Simulation summary

WRhNi2 intermetallic [I4/mmm] by r2SCAN meta-GGA → density of states within about 0.2 eV of the Fermi level 0.665 states/eV per atom, mean Fermi velocity 3.451 10⁵ m/s
AgCuZn4 [C2/m], -3% biaxial strain in the (100) plane by HSE06 hybrid DFT (remark: doubtful: it relaxed to a cell whose proportions differ from the given one's by over 8%) → density of states within about 0.2 eV of the Fermi level 0.182 states/eV per atom, energy relative to the unstrained cell 5.935 meV/atom, mean in-plane stress, positive in tension -1.580 GPa
MgScAl6 intermetallic [P4/mmm], +1% biaxial strain parallel to (001), zero out-of-plane strain by MS-B86bl → density of states within about 0.2 eV of the Fermi level 0.421 states/eV per atom, energy relative to the unstrained cell 2.699 meV/atom, mean in-plane stress, positive in tension 1.827 GPa
sodium tin phosphide Na4SnP2 [R-3m] by DFT-LDA → density of states within about 0.2 eV of the Fermi level 0.431 states/eV per atom
Bi2Te3-type indium(III) telluride, +1.5% strain applied along the [11-20] axis by rVV10 → density of states within about 0.2 eV of the Fermi level 0.316 states/eV per atom, energy relative to the unstrained cell 1.059 meV/atom, uniaxial stress, positive in tension 0.685 GPa
Pd4AuCuSn4 intermetallic [Pm], +3.6% [010] uniaxial strain, lateral dimensions fixed by r2SCAN+SOC → density of states within about 0.2 eV of the Fermi level 0.339 states/eV per atom
LaGa2 intermetallic [P6/mmm], -1% strain applied along the [1-100] axis by DFT (PBEsol) → density of states within about 0.2 eV of the Fermi level 0.583 states/eV per atom, mean Fermi velocity 4.402 10⁵ m/s, energy relative to the unstrained cell 1.095 meV/atom, uniaxial stress, positive in tension -1.532 GPa
Fe5Hg intermetallic [Cmmm] by r2SCAN meta-GGA → density of states within about 0.2 eV of the Fermi level 0.610 states/eV per atom, spin polarisation near the Fermi level -52.17 %, shear modulus (Hill average) 53.46 GPa, Young's modulus (Hill average) 143.2 GPa, largest spin moment on one atom 3.003 μB, Poisson's ratio (Hill average) 0.339